1. Hf4AlPb (I422): PET-OMat-S (machine-learned potential) cell volume per atom 22 Å³ per atom
2. tetragonal ordered Sn0.25Ge0.75Te2 (P-4, no. 81): PET-MAD-S 1.6 (machine-learned potential) (remark: doubtful: it relaxed to a cell whose proportions differ from the given one's by over 8%) cell volume per atom 36 Å³ per atom
3. cubic V6IrNi (Pm-3, no. 200): r²SCAN λ_ep 0.524, electron mean free path λ (300 K) 2.694 nm
4. NbWTiO9 (P3m1): GGA-PBEsol (remark: doubtful: the cell isn't fully relaxed) ΔE_f -2.0 eV per atom